Calculated properties

With r2SCAN, we obtain for a (111)-oriented tetragonal V2Fe4BeSi surface in P4/mmm (no spin) an E_surf of 3.63 J/m^2.
Calculations on a (20-1)-oriented monoclinic Ti2Mn3Al surface in C2/m with r2SCAN yield an E_surf of 2.03 J/m^2.
With r2SCAN, we obtain for a (112)-oriented tetragonal LaTh3Co8 surface in P-4m2 an E_surf of 1.37 J/m^2.
Calculations on a (100)-oriented cubic iridium trioxide surface in Fd-3m with r2SCAN yield an E_surf of 0.44 J/m^2.
Calculations on a (110)-oriented cubic ordered Na0.125Li0.875I surface in Fm-3m with r2SCAN yield an E_surf of 0.16 J/m^2.
Calculations on a (001)-oriented tetragonal BaSr2Fe4Ru2Ge6 surface in I4/mmm with r2SCAN yield an E_surf of 0.72 J/m^2.
Calculations on a (10-14)-oriented rhombohedral SZO surface in R-3c with r2SCAN yield an E_surf of 1.27 J/m^2.
Calculations on a (001)-oriented monoclinic Re3HSe4 surface in C2/m with r2SCAN+rVV10 yield an E_surf of 0.46 J/m^2.
Calculations on the (21-30) surface of Li2NiN in P-3m1 with r2SCAN yield an E_surf of 0.69 J/m^2.
Calculations on a (010)-oriented orthorhombic Ca(BrO3)2 surface in Fdd2 with r2SCAN yield an E_surf of 0.31 J/m^2.
With r2SCAN+D4, we obtain for a (100)-oriented monoclinic Nb2O3I4 surface in C2/c an E_surf of 0.10 J/m^2.
With r2SCAN, we obtain for the (102) surface of TiMnH in Pmma an E_surf of 1.71 J/m^2.
With r2SCAN, we obtain for a (211)-oriented cubic Cu2Mn3Se4 surface in P-43m an E_surf of 0.47 J/m^2.
Calculations on a (101)-oriented tetragonal Mn2PdGa8 surface in P4/mmm with r2SCAN yield an E_surf of 1.14 J/m^2.
With PBEsol, we obtain for a (221)-oriented orthorhombic Mg2Pd2H surface in Cmce an E_surf of 1.12 J/m^2.
With r2SCAN+rVV10, we obtain for a (20-1)-oriented monoclinic ZnSn2Sb2 surface in C2/m an E_surf of 0.54 J/m^2.